DFT results

Calculations on KCu<sub>3</sub>Se<sub>2</sub> (space group P-3m1) with DD-r²SCANH with spin-orbit coupling yield an excess of the least direct gap over the band gap by DD-r2SCANH of 0.32 eV. With DD-r²SCANH, we obtain for RbSm<sub>2</sub>CuS<sub>4</sub> (space group Cmcm) (remark: 4f levels left out) an excess of the least direct gap over the band gap by DD-r2SCANH of 0.13 eV. With DD-r²SCANH with spin-orbit coupling, we obtain for Cs2ZrSnTe4 (space group P2/c) an excess of the least direct gap over the band gap by DD-r2SCANH of 0.04 eV. With DD-r²SCANH with spin-orbit coupling, we obtain for BaYHO<sub>2</sub> (space group P3<sub>2</sub>21) an excess of the least direct gap over the band gap by DD-r2SCANH of 0.28 eV.